DFT results

formula & symmetry & case & functional & result \\
\hline
NbWMo$_{2}$Se$_{8}$ & Cm & neutral Se vacancy (V$_{Se}$) (site 2 of 8), 24-atom cell & r²SCAN+rVV10 & average nearest-neighbor outward relaxation at the defect site -0.035 Å \\
UPd2S4 & C2/c & neutral Pd vacancy, 28-atom cell & PBEsol & average nearest-neighbor outward relaxation at the defect site -0.042 Å; maximum atomic displacement in the host lattice 0.246 Å \\
Ti$_{6}$PdBi & Pm$\bar{3}$ & neutral Ti vacancy (V$_{Ti}$), 32-atom cell & r2SCAN & average nearest-neighbor outward relaxation at the defect site -0.014 Å; maximum atomic displacement in the host lattice 0.254 Å \\
Sr$_{2}$Ag$_{4}$Zn$_{3}$In & P$\bar{4}$m2 & neutral Zn vacancy (V$_{Zn}$) (4-fold site), 30-atom cell & r2SCAN & average nearest-neighbor outward relaxation at the defect site 0.071 Å; maximum atomic displacement in the host lattice 0.125 Å \\
In$_{9}$GaSn$_{2}$ & P4/mmm & neutral Ga antisite on the In site (Ga$_{In}$) (site 3 of 4), 24-atom cell & PBEsol & average nearest-neighbor outward relaxation at the defect site -0.079 Å; maximum atomic displacement in the host lattice 0.194 Å \\
AuCu4Sn & F-43m & neutral Sn vacancy, 24-atom cell & r2SCAN & average nearest-neighbor outward relaxation at the defect site -0.068 Å; maximum atomic displacement in the host lattice 0.300 Å \\
CaNi$_{2}$SiAs & I4mm & neutral As antisite on the Ni site (As$_{Ni}$), 25-atom cell & r2SCAN & average nearest-neighbor outward relaxation at the defect site 0.215 Å; maximum atomic displacement in the host lattice 0.220 Å \\
BaAlGe & P$\bar{6}$m2 & neutral Ge antisite on the Al site (Ge$_{Al}$), 24-atom cell & PBEsol & average nearest-neighbor outward relaxation at the defect site 0.036 Å; maximum atomic displacement in the host lattice 0.061 Å \\
Mg2ZnO3 & P-3m1 & neutral O vacancy (next to 6 Mg), 24-atom cell & r2SCAN & average nearest-neighbor outward relaxation at the defect site 0.014 Å; maximum atomic displacement in the host lattice 0.014 Å \\
Ba$_{4}$SeTe$_{3}$ & Cmmm & neutral Te vacancy (V$_{Te}$) (site 2 of 2), 32-atom cell & r2SCAN & average nearest-neighbor outward relaxation at the defect site 0.034 Å; maximum atomic displacement in the host lattice 0.042 Å \\
BaRhCu$_{2}$ & R3m & neutral Rh antisite on the Cu site (Rh$_{Cu}$) (site 2 of 2), 32-atom cell & r2SCAN & average nearest-neighbor outward relaxation at the defect site 0.030 Å; maximum atomic displacement in the host lattice 0.073 Å \\
In$_{3}$GaAl$_{4}$N$_{8}$ & Cm & neutral N vacancy (V$_{N}$) (site 2 of 8), 32-atom cell & r2SCAN & average nearest-neighbor outward relaxation at the defect site -0.023 Å; maximum atomic displacement in the host lattice 0.296 Å \\